Calculated properties

La4Cu2O [I4/mmm] by r²SCAN -> shear modulus G 22 GPa, Young's modulus of elasticity 60 GPa
NaCdPO4 (sodium cadmium orthophosphate) [Pnma] by at 0 K, the Pockels tensor -> largest clamped electro-optic coefficient 0.00 pm/V, maximum ratio of clamped n³r to the dielectric constant in the field direction 0.00 pm/V, clamped (n³r)_max 0.0 pm/V
O6Rb2TeTi [R3] by r²SCAN -> average volume per atom 16 Å^3/atom
CoN4Ti6 [Cmcm] by r2SCAN+rVV10 -> width of the photon-energy interval showing hyperbolic behaviour 0.00 eV, C* value in CIELAB colour space 3, L* colour parameter 76, colour coordinate a* 1, yellowness (b*) 2, smallest eigenvalue of the plasma frequency tensor 2.51 eV
Cl6CrCs2Na [Fm-3m] by HSE06 with independent particles -> Abbe number from the HSE06 band structure 29.1, electronic contribution to the relative permittivity from HSE06 bands at the independent-particle level 2.99, optical absorption coefficient at 193 nm (HSE06 bands) 63.10 per μm
BeMgSe2 [I-42d] by r²SCAN -> clamped-ion permittivity ε_∞ computed with the r2SCAN functional 4.94
Ca4SeTe3 [P-4m2] by a fit to the RPA's screening (on r2SCAN's bands) -> range-separation parameter μ 1.13 Å⁻¹
MgSeO3 (magnesium selenite) [R-3] by r²SCAN -> magnetic moment 0.0 μB per atom